DFT results

Compound  Space group  Case  Functional  Remark  Energy of substitution [eV]
intermetallic Mg3Pt12Au  P4/mmm, tetragonal  zinc substitutional on magnesium (site 1 of 2), site fraction 1/6  HSE06  -  0.98
O5SeU  P2_1/m, monoclinic  phosphorus substitutional on oxygen (site 1 of 3), site fraction 1/20  r2SCAN+D3(BJ)  -  5.10
In5GaPSb5  Cm  Cd substituting for In (site 1 of 5), 1 in 15  PBEsol  -  0.40
CeAg2In  Fm-3m  Pb substituting for In, 1 in 8  SevenNet-0 (machine-learned potential)  -  0.22
cadmium tin sulfide Cd3SnS4  P4/mmm, tetragonal  selenium substitutional on sulfur (next to 5 Cd and 1 Sn), site fraction 1/16  PET-OMAD-S (machine-learned potential)  -  0.15
hafnium zirconium molybdenum carbide HfZr2MoC4  P-1, triclinic  germanium substitutional on carbon (next to 2 Hf, 1 Mo and 3 Zr), site fraction 1/16  TM  doubtful: it includes the strain energy of another functional's geometry  3.08
BiPSc2  P6_3/mmc, hexagonal  tin substitutional on bismuth, site fraction 1/8  r2SCAN+rVV10  -  0.48
ordered Cd0.75Zn0.25S0.5Se0.5  Cmm2, orthorhombic  phosphorus substitutional on selenium, site fraction 1/8  HSE06  doubtful: it includes the strain energy of another functional's geometry  2.80